Computed values

PET-OMat-S (machine-learned potential) run on NbZrF6 in Fm-3m, biaxially strained by +3% in the (001) plane finished: total energy per atom referenced to zero strain = 19.51 meV atom⁻¹, average in-plane stress (σ_xx + σ_yy)/2 (tensile > 0) = 5.097 GPa
PET-OMat-S (machine-learned potential) run on GaInAsP in Cm, -3% biaxial (010) strain at constant perpendicular cell length finished: total energy per atom referenced to zero strain = 21.53 meV atom⁻¹, average in-plane stress (σ_xx + σ_yy)/2 (tensile > 0) = -4.863 GPa
PET-OMat-S (machine-learned potential) run on AlGa2InP4 in P-4m2, under uniaxial strain of +3% in the [001] direction finished: total energy per atom referenced to zero strain = 5.078 meV atom⁻¹, uniaxial stress σ (positive in tension) = 2.523 GPa
SevenNet-0 (machine-learned potential) run on ZnSiN2 in R-3m, +3.6% [0001]/[11-20] shear strain finished: total energy per atom referenced to zero strain = -0.410 meV atom⁻¹, shear component of the stress tensor = -0.303 GPa
PBE run on HgZnSTe in R3m, +0.5% uniaxial strain along [11-20] finished: total energy per atom referenced to zero strain = 0.029 meV atom⁻¹, uniaxial stress σ (positive in tension) = 0.128 GPa
CHGNet 0.3.0 (machine-learned potential) run on NiCo5Fe6 in Cmmm, biaxially strained by +0.5% in the (001) plane (remark: doubtful: it relaxed to a cell whose proportions differ from the given one's by over 8%) finished: total energy per atom referenced to zero strain = 0.257 meV atom⁻¹, average in-plane stress (σ_xx + σ_yy)/2 (tensile > 0) = 0.764 GPa
PET-OMAD-S (machine-learned potential) run on In4NAs3 in R3m, biaxially strained by -1.2% in the (10-10) plane finished: total energy per atom referenced to zero strain = 2.491 meV atom⁻¹, average in-plane stress (σ_xx + σ_yy)/2 (tensile > 0) = -1.304 GPa
PET-OMat-S (machine-learned potential) run on Al8C4S3O in R3m, +1.5% biaxial (0001) strain at constant perpendicular cell length finished: total energy per atom referenced to zero strain = 6.284 meV atom⁻¹, average in-plane stress (σ_xx + σ_yy)/2 (tensile > 0) = 4.295 GPa
SevenNet-0 (machine-learned potential) run on SnGe2Se3 in Cm, biaxially strained by +1.6% in the (001) plane finished: total energy per atom referenced to zero strain = 0.994 meV atom⁻¹, average in-plane stress (σ_xx + σ_yy)/2 (tensile > 0) = 0.432 GPa
PET-OMAD-S (machine-learned potential) run on ScInZn3O6 in R3m, under uniaxial strain of +3% in the [11-20] direction finished: total energy per atom referenced to zero strain = 4.372 meV atom⁻¹, uniaxial stress σ (positive in tension) = 3.715 GPa
PET-OMat-S (machine-learned potential) run on MoO3, sheet, +1% biaxial strain in its plane finished: total energy per atom referenced to zero strain = 1.605 meV atom⁻¹, average in-plane stress (tensile positive) = 1.368 N/m
PET-MAD-S 1.6 (machine-learned potential) run on polar orthorhombic ZrO2, under uniaxial strain of -3% in the [010] direction finished: total energy per atom referenced to zero strain = 9.478 meV atom⁻¹, uniaxial stress σ (positive in tension) = -8.762 GPa